Relaxed structures from a DFT study of In on Si's site at the Si core of the 90° Shockley partial in SiC (F-43m)

They can include metastable forms and reference structures, such as a clean host or a free molecule. Learned potentials proposed many of the starting structures, and made any amorphous part.

The defect in the dipole's cell (C288InSi287, net moment 1 μB), relaxed in r2SCAN:
576
Lattice="15.0888 -15.1411 0.0158 16.9147 15.1411 -0.0209 0 0 12.3218" pbc="T T T"
C 12.054 -10.418 0.011
Si 13.836 -9.78 0.01
C 8.442 -7.885 0.018
C 13.823 -7.885 0.008
Si 15.608 -7.255 0.007
Si 10.241 -7.245 0.007
C 15.644 -5.364 0.007
C 20.926 -5.375 0.007
Si 22.699 -4.782 0.023
Si 6.595 -4.711 0.016
Si 12.088 -4.719 0.005
Si 17.432 -4.734 0.005
C 22.753 -2.897 0.024
C 27.846 -2.916 0.007
C 6.514 -2.832 0.01
C 12.191 -2.824 0.004
C 17.538 -2.844 0.002
Si 2.879 -2.196 0.008
Si 14.031 -2.201 0.005
C 2.62 -0.308 0.025
C 14.286 -0.314 0.007
Si 0.812 0.321 0.001
Si 11.008 0.492 0.041
C 16.273 2.211 -0.001
C 27.268 2.156 0.005
Si 18.078 2.843 -0.005
Si 29.044 2.827 -0.006
Si 12.814 2.896 0
C 18.15 4.733 0.001
C 23.548 4.681 0.029
C 12.86 4.761 0.005
Si 25.351 5.328 0.005
Si 14.626 5.376 0.002
Si 19.948 5.353 0.005
C 9.339 7.25 -0.002
C 19.964 7.25 0.003
C 14.634 7.254 0.006
Si 11.104 7.856 0.021
Si 16.399 7.887 0
Si 21.753 7.882 0.007
C 11.081 9.718 0.048
C 16.363 9.774 -0.004
C 21.726 9.78 -0.004
Si 12.828 10.356 0.006
Si 18.128 10.409 -0.008
C 18.033 12.298 -0.016
Si 14.471 12.907 -0.018
Si 23.544 2.756 0.066
Si 24.523 -2.322 0.171
C 25.057 -0.499 0.606
C 26.591 -0.493 1.315
In 8.65 0.417 1.286
C 13.053 -12.937 1.546
Si 14.815 -12.297 1.549
C 14.738 -10.407 1.548
C 20.033 -10.366 1.53
Si 16.506 -9.772 1.547
C 11.13 -7.891 1.549
C 16.491 -7.884 1.546
C 21.773 -7.871 1.539
Si 12.929 -7.256 1.549
Si 18.261 -7.249 1.545
C 12.965 -5.354 1.55
C 18.292 -5.367 1.544
Si 9.363 -4.667 1.516
Si 14.771 -4.731 1.548
Si 20.066 -4.75 1.546
C 20.149 -2.866 1.54
C 14.878 -2.838 1.549
C 9.396 -2.736 1.458
Si 11.311 -2.164 1.527
Si 16.696 -2.205 1.54
C 22.172 -0.38 1.49
C 16.936 -0.318 1.526
Si 18.762 0.312 1.499
Si 30.175 0.311 1.509
C 3.265 2.229 1.53
C 13.635 2.222 1.542
C 18.959 2.2 1.528
C 8.426 2.506 1.495
Si 20.794 2.805 1.534
Si 4.989 2.903 1.514
Si 15.42 2.851 1.541
Si 10.187 2.967 1.542
C 15.491 4.737 1.543
C 20.845 4.708 1.543
C 26.243 4.664 1.54
C 10.231 4.815 1.54
Si 6.696 5.414 1.511
Si 11.991 5.391 1.547
Si 17.272 5.368 1.541
C 17.289 7.259 1.541
Si 13.749 7.877 1.548
Si 19.07 7.89 1.541
C 13.715 9.752 1.549
C 19.041 9.786 1.536
Si 15.464 10.396 1.536
Si 20.822 10.429 1.536
C 15.373 12.281 1.523
Si 17.112 12.93 1.522
C 16.889 14.821 1.515
Si 11.131 -9.807 1.553
Si 23.545 -7.287 1.551
Si 7.544 -7.237 1.562
C 23.542 -5.44 1.56
C 7.548 -5.307 1.552
Si 25.292 -4.835 1.626
C 3.83 -2.813 1.556
Si 21.924 -2.27 1.554
Si 26.966 -2.329 1.555
Si 5.622 -2.154 1.569
C 5.365 -0.259 1.589
C 11.691 -0.29 1.578
Si 3.492 0.344 1.553
Si 13.481 0.337 1.555
Si 26.269 2.725 1.552
Si 22.653 5.326 1.568
C 22.666 7.248 1.55
C 11.993 7.252 1.557
C 25.263 -2.992 1.715
C 24.384 2.107 1.657
Si 23.921 0.233 1.869
C 29.279 -0.337 3.009
Si 21.341 0.27 3.019
Si 27.402 0.264 2.962
Si 7.57 2.995 3.04
C 15.717 -12.927 3.086
Si 17.467 -12.287 3.089
C 12.051 -10.425 3.089
C 17.395 -10.402 3.086
Si 13.834 -9.784 3.087
Si 19.15 -9.759 3.081
C 8.442 -7.89 3.099
C 13.823 -7.889 3.087
C 19.131 -7.886 3.083
Si 15.607 -7.257 3.085
Si 20.893 -7.267 3.083
Si 10.237 -7.238 3.087
C 15.645 -5.367 3.085
C 20.902 -5.41 3.086
C 10.256 -5.312 3.078
Si 22.668 -4.842 3.093
Si 12.077 -4.707 3.089
Si 17.431 -4.734 3.083
Si 6.653 -4.646 3.099
C 22.676 -3.016 3.09
C 27.849 -2.902 3.102
C 12.157 -2.804 3.094
C 17.535 -2.847 3.08
C 6.652 -2.679 3.103
Si 2.871 -2.199 3.087
Si 14.019 -2.194 3.089
Si 19.326 -2.221 3.077
Si 8.619 -2.148 3.08
C 2.632 -0.307 3.078
C 14.284 -0.308 3.103
C 19.547 -0.333 3.056
Si 0.827 0.323 3.065
Si 10.878 0.342 3.149
Si 16.101 0.325 3.08
C 11.009 2.236 3.073
C 16.281 2.212 3.077
C 21.657 2.157 3.096
C 27.243 2.162 3.064
C 5.826 2.356 3.073
Si 18.085 2.842 3.073
Si 29.033 2.817 3.059
Si 12.784 2.856 3.084
C 12.845 4.737 3.086
C 18.157 4.735 3.078
C 23.545 4.679 3.129
C 7.568 4.841 3.066
Si 25.352 5.324 3.088
Si 9.34 5.411 3.077
Si 14.617 5.364 3.084
Si 19.955 5.357 3.083
C 14.629 7.245 3.086
C 9.338 7.263 3.084
C 19.975 7.263 3.08
Si 11.108 7.853 3.103
Si 16.396 7.883 3.081
Si 21.771 7.902 3.086
C 11.091 9.704 3.13
C 16.36 9.771 3.077
C 21.762 9.825 3.077
Si 12.827 10.36 3.095
Si 18.125 10.407 3.074
C 18.028 12.296 3.063
Si 14.466 12.917 3.055
C 9.187 -0.386 3.173
Si 6.035 0.508 3.209
Si 23.533 2.756 3.186
Si 24.357 -2.346 3.268
C 23.845 -0.512 3.732
Si 8.12 0.502 4.334
C 22.305 -0.5 4.405
C 26.734 -0.381 4.547
C 13.038 -12.941 4.62
Si 14.808 -12.302 4.625
C 14.734 -10.411 4.627
C 20.026 -10.358 4.633
Si 11.15 -9.786 4.63
Si 16.503 -9.775 4.625
C 11.141 -7.88 4.625
C 16.487 -7.887 4.625
C 21.772 -7.863 4.63
Si 12.935 -7.252 4.625
Si 18.257 -7.253 4.622
Si 23.544 -7.276 4.64
Si 7.543 -7.24 4.64
C 12.972 -5.355 4.623
C 18.286 -5.373 4.624
C 23.543 -5.423 4.646
C 7.549 -5.314 4.639
Si 20.059 -4.762 4.624
Si 9.369 -4.691 4.645
Si 14.774 -4.731 4.624
C 20.135 -2.889 4.621
C 3.808 -2.832 4.624
C 14.884 -2.841 4.622
Si 21.907 -2.326 4.612
Si 26.96 -2.272 4.632
Si 16.698 -2.204 4.619
Si 5.578 -2.15 4.63
C 16.937 -0.317 4.616
Si 3.423 0.336 4.638
Si 18.742 0.317 4.6
Si 30.154 0.308 4.567
C 3.253 2.23 4.62
C 13.641 2.222 4.623
C 18.947 2.206 4.616
C 8.432 2.327 4.567
Si 15.424 2.849 4.619
Si 20.774 2.819 4.621
Si 26.339 2.804 4.637
Si 4.976 2.913 4.621
Si 10.189 2.908 4.609
C 15.493 4.736 4.622
C 20.838 4.719 4.627
C 26.279 4.708 4.623
C 10.212 4.773 4.612
Si 22.646 5.338 4.65
Si 6.69 5.422 4.606
Si 11.981 5.373 4.628
Si 17.274 5.366 4.62
C 11.986 7.239 4.639
C 17.289 7.256 4.62
C 22.663 7.254 4.632
Si 13.747 7.869 4.628
Si 19.069 7.886 4.621
C 13.716 9.742 4.628
C 19.037 9.78 4.614
Si 15.462 10.396 4.616
Si 20.815 10.42 4.615
C 15.37 12.286 4.601
Si 17.111 12.931 4.6
C 16.89 14.823 4.577
Si 25.3 -4.823 4.685
C 25.278 -2.972 4.74
C 9.412 -2.788 4.662
Si 11.301 -2.16 4.661
C 5.173 -0.282 4.671
C 11.638 -0.274 4.715
Si 13.459 0.338 4.659
C 24.557 2.141 4.742
Si 24.989 0.259 4.954
C 7.796 -0.292 6.015
Si 21.514 0.261 6.048
Si 8.318 -2.152 6.114
C 19.635 -0.335 6.101
C 29.361 -0.341 6.123
Si 27.568 0.262 6.08
C 21.689 2.159 6.138
C 5.868 2.26 6.148
Si 7.582 2.942 6.113
C 7.572 4.798 6.135
C 18.029 12.297 6.145
Si 14.471 12.907 6.142
C 15.705 -12.928 6.167
Si 17.454 -12.284 6.169
C 12.054 -10.419 6.171
C 17.391 -10.396 6.167
Si 13.836 -9.781 6.169
Si 19.142 -9.737 6.162
C 8.444 -7.888 6.18
C 13.823 -7.886 6.167
C 19.133 -7.864 6.164
Si 10.245 -7.254 6.171
Si 15.607 -7.255 6.166
Si 20.901 -7.243 6.166
C 15.645 -5.364 6.166
C 20.924 -5.372 6.17
C 10.28 -5.35 6.164
Si 22.698 -4.782 6.185
Si 6.599 -4.701 6.175
Si 12.093 -4.724 6.167
Si 17.431 -4.733 6.164
C 22.752 -2.897 6.186
C 27.845 -2.917 6.168
C 6.521 -2.81 6.172
C 12.204 -2.832 6.166
C 17.539 -2.843 6.16
Si 2.873 -2.196 6.17
Si 14.04 -2.2 6.166
Si 19.337 -2.217 6.152
C 2.611 -0.309 6.182
C 14.317 -0.316 6.169
Si 0.808 0.321 6.158
Si 16.105 0.323 6.155
Si 6.033 0.361 6.186
C 16.281 2.212 6.16
C 27.268 2.155 6.166
C 11.075 2.35 6.158
Si 18.081 2.844 6.156
Si 23.544 2.755 6.226
Si 29.044 2.827 6.153
Si 12.826 2.901 6.162
C 18.153 4.734 6.162
C 23.548 4.68 6.19
C 12.867 4.767 6.168
Si 25.352 5.327 6.167
Si 9.339 5.392 6.151
Si 14.629 5.379 6.164
Si 19.95 5.355 6.166
C 9.337 7.246 6.16
C 14.636 7.256 6.167
C 19.966 7.252 6.164
Si 11.102 7.854 6.181
Si 16.4 7.888 6.161
Si 21.755 7.885 6.169
C 11.08 9.716 6.209
C 16.363 9.774 6.157
C 21.729 9.786 6.159
Si 12.827 10.355 6.166
Si 18.127 10.409 6.154
Si 24.523 -2.322 6.332
Si 10.929 0.501 6.292
C 25.057 -0.499 6.767
Si 8.821 0.506 7.323
C 26.591 -0.494 7.476
C 9.416 -2.743 7.619
C 8.449 2.32 7.632
C 13.051 -12.938 7.706
Si 14.812 -12.297 7.709
C 14.736 -10.407 7.709
C 20.024 -10.359 7.69
Si 11.133 -9.811 7.714
Si 16.503 -9.771 7.707
C 11.134 -7.898 7.712
C 16.489 -7.883 7.706
C 21.771 -7.874 7.7
Si 12.932 -7.261 7.71
Si 23.543 -7.289 7.713
Si 7.546 -7.235 7.722
Si 18.258 -7.247 7.705
C 12.971 -5.36 7.71
C 18.29 -5.365 7.705
C 23.54 -5.442 7.721
C 7.551 -5.302 7.711
Si 9.371 -4.672 7.675
Si 14.775 -4.733 7.708
Si 20.064 -4.746 7.707
C 20.148 -2.863 7.701
C 3.82 -2.816 7.716
C 14.886 -2.84 7.709
Si 21.924 -2.269 7.715
Si 26.965 -2.329 7.716
Si 11.343 -2.157 7.686
Si 16.701 -2.204 7.701
Si 5.603 -2.145 7.73
C 22.171 -0.379 7.651
C 11.769 -0.301 7.741
C 16.95 -0.318 7.687
Si 3.463 0.343 7.718
Si 13.513 0.328 7.715
Si 18.768 0.313 7.66
Si 30.172 0.31 7.669
C 3.252 2.23 7.69
C 13.65 2.22 7.703
C 18.962 2.201 7.69
Si 26.269 2.724 7.713
Si 20.796 2.806 7.695
Si 4.971 2.913 7.673
Si 10.199 2.95 7.687
Si 15.427 2.851 7.702
C 15.495 4.737 7.704
C 20.846 4.71 7.704
C 26.244 4.662 7.701
C 10.217 4.798 7.701
Si 22.654 5.328 7.729
Si 6.69 5.41 7.671
Si 11.987 5.383 7.706
Si 17.275 5.369 7.702
C 11.987 7.245 7.718
C 17.289 7.259 7.702
C 22.667 7.251 7.711
Si 13.746 7.874 7.708
Si 19.07 7.89 7.702
C 13.713 9.75 7.71
C 19.039 9.785 7.697
Si 15.462 10.395 7.697
Si 20.819 10.429 7.697
C 15.37 12.28 7.684
Si 17.108 12.929 7.683
C 16.884 14.82 7.674
Si 25.291 -4.837 7.787
C 5.3 -0.26 7.761
C 24.384 2.107 7.818
C 25.263 -2.994 7.876
Si 23.921 0.233 8.03
C 9.119 -0.28 9.031
Si 27.402 0.263 9.124
C 15.711 -12.927 9.248
Si 17.459 -12.284 9.25
C 17.391 -10.4 9.246
Si 13.834 -9.785 9.249
Si 19.145 -9.755 9.241
C 13.824 -7.89 9.25
C 19.128 -7.883 9.244
Si 15.607 -7.257 9.248
Si 20.89 -7.264 9.24
Si 10.239 -7.24 9.246
C 15.646 -5.367 9.248
C 20.9 -5.408 9.245
C 10.262 -5.316 9.233
Si 12.085 -4.713 9.247
Si 17.431 -4.734 9.246
C 17.536 -2.846 9.243
Si 2.864 -2.199 9.249
Si 14.031 -2.195 9.249
Si 19.326 -2.22 9.24
Si 8.608 -2.107 9.185
C 2.608 -0.308 9.24
C 19.549 -0.332 9.22
C 29.278 -0.337 9.17
Si 0.815 0.322 9.227
Si 10.881 0.347 9.232
Si 16.118 0.324 9.242
Si 21.342 0.271 9.181
C 11.016 2.237 9.221
C 16.287 2.212 9.24
C 27.243 2.161 9.226
C 5.809 2.364 9.22
Si 18.088 2.842 9.235
Si 29.033 2.816 9.222
Si 12.789 2.857 9.235
Si 7.568 2.955 9.176
C 12.845 4.736 9.245
C 18.159 4.736 9.24
C 7.573 4.81 9.203
Si 25.352 5.324 9.248
Si 9.337 5.403 9.235
Si 14.617 5.364 9.243
Si 19.956 5.358 9.244
C 14.627 7.244 9.246
C 9.336 7.256 9.245
C 19.976 7.264 9.241
Si 16.395 7.882 9.242
Si 21.772 7.904 9.247
C 16.358 9.769 9.238
C 21.763 9.828 9.237
Si 18.123 10.405 9.235
C 18.023 12.294 9.224
Si 14.465 12.915 9.216
C 12.051 -10.427 9.251
C 8.443 -7.889 9.258
Si 22.667 -4.841 9.254
Si 6.654 -4.639 9.256
C 22.675 -3.016 9.251
C 27.848 -2.903 9.263
C 12.173 -2.815 9.252
C 6.649 -2.668 9.252
C 14.317 -0.311 9.262
Si 5.996 0.512 9.336
C 21.658 2.158 9.258
Si 23.533 2.757 9.347
C 23.546 4.68 9.29
Si 11.105 7.849 9.264
C 11.09 9.701 9.291
Si 12.826 10.358 9.256
Si 24.357 -2.346 9.429
C 23.845 -0.512 9.893
Si 8.099 0.516 10.332
C 22.306 -0.5 10.567
C 26.734 -0.381 10.709
Si 30.152 0.307 10.731
C 8.424 2.322 10.709
Si 6.691 5.418 10.75
C 16.887 14.823 10.744
C 13.038 -12.941 10.783
Si 14.808 -12.302 10.788
C 14.734 -10.411 10.79
C 20.025 -10.357 10.789
Si 11.15 -9.785 10.792
Si 16.503 -9.774 10.789
C 11.141 -7.878 10.787
C 16.488 -7.887 10.788
C 21.772 -7.865 10.778
Si 12.935 -7.252 10.788
Si 18.257 -7.253 10.785
Si 23.544 -7.277 10.799
Si 7.544 -7.236 10.799
C 12.972 -5.355 10.786
C 18.286 -5.373 10.786
C 23.543 -5.423 10.806
C 7.551 -5.307 10.795
Si 20.059 -4.762 10.785
Si 25.3 -4.824 10.845
Si 9.371 -4.678 10.782
Si 14.775 -4.731 10.787
C 20.135 -2.889 10.783
C 3.809 -2.832 10.782
C 9.419 -2.757 10.77
C 14.885 -2.841 10.787
Si 21.907 -2.326 10.773
Si 26.96 -2.272 10.793
Si 11.305 -2.172 10.803
Si 16.699 -2.204 10.784
Si 5.582 -2.143 10.788
C 5.147 -0.278 10.804
C 11.627 -0.287 10.809
C 16.939 -0.318 10.785
Si 3.407 0.34 10.792
Si 13.469 0.338 10.79
Si 18.743 0.317 10.766
C 3.249 2.233 10.778
C 13.634 2.221 10.782
C 18.948 2.206 10.779
Si 15.423 2.849 10.778
Si 20.775 2.82 10.783
Si 26.34 2.805 10.799
Si 4.974 2.916 10.775
Si 10.176 2.902 10.75
C 15.491 4.735 10.782
C 20.838 4.72 10.789
C 26.279 4.709 10.784
C 10.21 4.767 10.771
Si 22.647 5.339 10.811
Si 11.978 5.371 10.786
Si 17.273 5.365 10.78
C 11.985 7.236 10.8
C 17.288 7.255 10.781
C 22.664 7.256 10.792
Si 13.745 7.867 10.788
Si 19.069 7.886 10.781
C 13.715 9.741 10.789
C 19.036 9.779 10.774
Si 15.461 10.396 10.777
Si 20.815 10.421 10.775
C 15.369 12.285 10.763
Si 17.11 12.931 10.762
C 25.278 -2.973 10.901
C 24.557 2.141 10.903
Si 24.989 0.259 11.115
C 7.761 -0.404 11.89
Si 8.308 -2.172 12.214
Si 21.514 0.261 12.21
Si 27.568 0.263 12.242
C 15.709 -12.927 12.33
Si 17.459 -12.284 12.331
C 17.395 -10.397 12.329
Si 19.148 -9.741 12.324
C 19.136 -7.867 12.326
Si 20.904 -7.247 12.323
C 10.271 -5.333 12.318
Si 19.337 -2.219 12.315
C 19.634 -0.336 12.265
C 29.361 -0.34 12.286
Si 16.092 0.323 12.317
Si 6.045 0.357 12.281
C 21.689 2.158 12.299
C 5.875 2.257 12.295
C 11.043 2.332 12.315
Si 7.58 2.969 12.266
C 7.567 4.822 12.276
Si 9.34 5.395 12.31
